Computed values

LDA run on monoclinic Al2Ga4P3Sb2As (Cm, No. 8) finished: electron effective mass = 0.15 m_0
PBE0@PBE run on chalcopyrite silver gallium disulfide, (110) slab, 8.2 Å film finished: conduction band minimum below the vacuum level = 3.59 eV
HSE06@PBE run on wurtzite aluminium nitride (P63mc, No. 186), Ga dopant on an Al site, 1 in 36 finished: calculated largest energy gap near the Fermi level = 5.532 eV, calculated electronic gap between occupied and empty levels = 5.532 eV [experiment: undoped AlN (2H, P63mc): band gap 6.2 eV (300 K)]
r2SCAN run on K4ZnP2 (R-3m), (11-20) surface, 5.6 Å film finished: surface energy σ = 0.28 J m-2
PBE+D3(BJ) run on orthorhombic GaTl3Au2 (Fmm2, No. 42) (remark: doubtful: it includes the strain energy of another functional's geometry) finished: heat of formation = 0.04 eV/atom
PBE run on PtNiAl3 (P3m1), (11-20) surface, 4.1 Å film finished: WF = 4.71 eV
PBEsol run on tetragonal Zn2Na2AsSb (P4mm, No. 99), neutral Sb-on-As antisite defect, 24-atom cell, from the pure elements finished: ΔEf = 0.30 eV
PBEsol run on rock-salt hafnium(III) nitride (Fm-3m, No. 225), (001) slab, 9.1 Å film finished: average DOS within approximately ±0.2 eV of the Fermi level = 0.447 states/eV per atom
PBE+D3(BJ) run on BiSb3SeTe5 (Cm) finished: volume = 31.0 Å³ per atom
HSE06 run on bismuth sulphide (Bi2S3), 2D sheet finished: calculated largest energy gap near the Fermi level = 1.733 eV, calculated electronic gap between occupied and empty levels = 1.733 eV
PBEsol run on trigonal Zn3Cd3Se2Te4 (P3m1, No. 156), neutral Se monovacancy (next to 3 Cd and 1 Zn), 36-atom cell finished: average nearest-neighbor outward relaxation at the defect site = -0.323 Å, largest displacement of a host atom = 0.789 Å
PBE run on tetragonal ordered Ga0.8Al0.2P (I-4m2, No. 119), (100) slab, 3.9 Å film finished: conduction band minimum below the vacuum level = 3.73 eV
mBJ run on cubic SnMg4SiO8 (F-43m, No. 216), P dopant on an O site (next to 1 Si), 12.5% P finished: calculated electronic gap between occupied and empty levels = 0.000 eV
HSE03 run on trigonal ordered Ga0.375Al0.625P (P3m1, No. 156), O dopant on a P site (next to 2 Al and 2 Ga), 1 in 16 (remark: doubtful) finished: M_tot per cell = 0.500 Bohr magnetons, largest atomic spin magnetic moment = 0.084 Bohr magnetons
r2SCAN run on triclinic Ti2NbHfO8 (P1, No. 1), neutral Ti monovacancy (site 2 of 2), 36-atom cell, from the pure elements (remark: doubtful: it includes the strain energy of another functional's geometry) finished: ΔEf = 7.59 eV
PET-OMAD-S (machine-learned potential) run on rhombohedral ordered Hf0.5Zr0.5 (R-3m, No. 166) (remark: without LO-TO splitting) finished: highest phonon wavenumber at q = 0 (without LO–TO splitting) = 121 cm-1